First-principles data

DFT-PBE predicts that HfO₄W (space group P4/mmm) has a formation energy of -2.40 eV/atom.